Formula, Case, Method, Remark, Result
Mo(100) with one Mo atom 4.6 Å below the surface replaced by Sn, -, BEEF-vdW on rescaled rev-vdW-DF2 geometries, the same calculation in rev-vdW-DF2 missed its lab check on pure metals, "substitution energy (Sn taken from solid α-Sn, Mo returned to solid Mo) 1.08 eV"
substitutional Ga at the Al site 4.9 Å below the Al/Sc-terminated Al₃Sc(111) surface, -, rev-vdW-DF2, this method missed its lab check on pure metals, "substitution energy (Ga taken from gaseous GaH3 minus 3/2 H2, Al returned to solid Al) -1.59 eV"
B substituting for one Si atom at a depth of 0.4 Å in Si-terminated NbSi₂(10-12), B relaxes off the site, BEEF-vdW on rescaled rev-vdW-DF2 geometries, the same calculation in rev-vdW-DF2 missed its lab check on pure metals, "substitution energy (B taken from gaseous BH3 minus 3/2 H2, Si returned to solid Si) -0.11 eV; segregation energy (from the like site 4.1 Å deep, negative if this site is favored) -0.90 eV"
Ti in place of one Si atom in the top plane of the Mo/Si-terminated tetragonal MoSi2(110) surface, -, r²SCAN+rVV10 on rescaled rev-vdW-DF2 geometries, the same calculation in rev-vdW-DF2 missed its lab check on pure metals, "substitution energy (Ti taken from solid Ti, Si returned to solid Si) -0.39 eV; segregation energy (from the like site 4.5 Å deep, negative if this site is favored) -1.24 eV"
O in place of one N atom in the top plane of the TiN(100) surface, -, r²SCAN+rVV10 on rescaled rev-vdW-DF2 geometries, the same calculation in rev-vdW-DF2 missed its lab check on pure metals, "substitution energy (O taken from gaseous H2O minus H2, N returned to gaseous NH3 minus 3/2 H2) -0.59 eV"
Ti in place of one Si atom in the top plane of the Ni/Si-terminated NiSi(010) surface, axes b < a < c, rev-vdW-DF2, this method missed its lab check on pure metals, "substitution energy (Ti taken from solid Ti, Si returned to solid Si) 0.21 eV; segregation energy (from the like site 5.0 Å deep, negative if this site is favored) -0.53 eV"
I in place of one Ti atom in the top plane of the Ti(0001) surface, I relaxes off the site, rev-vdW-DF2, "this method missed its lab check on pure metals; magnetic, but relaxed without spin; metastable, as a structure with a displaced host atom lies lower", "substitution energy (I taken from gaseous HI minus ½ H2, Ti returned to solid Ti) -2.36 eV"
Rh(110) with one Rh atom 4.0 Å below the surface replaced by Cl, -, r²SCAN+rVV10 on rescaled rev-vdW-DF2 geometries, the same calculation in rev-vdW-DF2 missed its lab check on pure metals, "substitution energy (Cl taken from gaseous HCl minus ½ H2, Rh returned to solid Rh) 3.45 eV; segregation energy (from the like site 5.2 Å deep, negative if this site is favored) -0.01 eV"
B in place of one Si atom in the top plane of the Si/Ti-terminated Ti5Si3(0001) surface, -, RPBE on rescaled rev-vdW-DF2 geometries, the same calculation in rev-vdW-DF2 missed its lab check on pure metals, "substitution energy (B taken from gaseous BH3 minus 3/2 H2, Si returned to solid Si) 0.41 eV; segregation energy (from the like site 5.1 Å deep, negative if this site is favored) 0.01 eV"
H in place of one Si atom in the top plane of the Si-terminated NiSi2(111) surface, "H sits at the side of the vacancy, whose formation is included", rev-vdW-DF2, "this method missed its lab check on pure metals; metastable, as the impurity lies lower away from the site", "substitution energy (H taken from gaseous ½ H2, Si returned to solid Si) 0.92 eV; segregation energy (from the like site 4.6 Å deep, negative if this site is favored) -0.13 eV"
Mg in place of one Al atom in the top plane of the Al/Ni-terminated NiAl(110) surface, -, r²SCAN+rVV10 on rescaled rev-vdW-DF2 geometries, the same calculation in rev-vdW-DF2 missed its lab check on pure metals, "substitution energy (Mg taken from solid Mg, Al returned to solid Al) 0.47 eV; segregation energy (from the like site 4.2 Å deep, negative if this site is favored) -0.58 eV"
W(100) with one W atom 1.5 Å below the surface replaced by P, -, BEEF-vdW on rescaled rev-vdW-DF2 geometries, the same calculation in rev-vdW-DF2 missed its lab check on pure metals, "substitution energy (P taken from gaseous PH3 minus 3/2 H2, W returned to solid W) 0.43 eV; segregation energy (from the like site 4.6 Å deep, negative if this site is favored) -1.26 eV"
P in place of one Si atom in the top plane of the Si-terminated MnP-type RhSi(011) surface, axes b < a < c, rev-vdW-DF2, this method missed its lab check on pure metals, "substitution energy (P taken from gaseous PH3 minus 3/2 H2, Si returned to solid Si) -0.36 eV; segregation energy (from the like site 4.2 Å deep, negative if this site is favored) -0.20 eV"
substitutional Sn at the Si site 2.1 Å below the Ru/Si-terminated CsCl-type RuSi(110) surface, -, RPBE on rescaled rev-vdW-DF2 geometries, the same calculation in rev-vdW-DF2 missed its lab check on pure metals, "substitution energy (Sn taken from solid α-Sn, Si returned to solid Si) 2.33 eV; segregation energy (from the like site 4.2 Å deep, negative if this site is favored) 0.00 eV"
ruthenium incorporated substitutionally at one site in the highest atomic plane of the stepped iridium (211) surface, -, BEEF-vdW on rescaled rev-vdW-DF2 geometries, the same calculation in rev-vdW-DF2 missed its lab check on pure metals, "substitution energy (Ru taken from solid Ru, Ir returned to solid Ir) 0.13 eV; segregation energy (from the like site 4.6 Å deep, negative if this site is favored) 0.29 eV"
rhodium in place of an tantalum atom in amorphous Cu₅₀Ta₅₀, mean over sites, RPBE on r²SCAN geometries, not checked against measurements; a learned potential made the glass; only 2 sites gave a value, substitution energy (against bulk Rh and bulk Ta) -0.78 eV